According to r2SCAN+rVV10, PuSe2Cl4 (P-1) has an occupied Cl 3p band center relative to the Fermi level of -3.16 eV.

According to HSE06, CaLa2BiO6 (R3) has a calculated smallest direct gap of 1.30 eV and a calculated E_g (with SOC) of 1.20 eV.

According to r2SCAN+U, Sr2CePuO6 (P21/c) has a magnetic polarization J of 0.29 T.

According to r2SCAN, rhombohedral SnIn4MgS8 (R3m) has a NN Mg–S separation of 2.47 Å, a NN In–S separation of 2.49 Å and a NN Sn–S separation of 2.76 Å.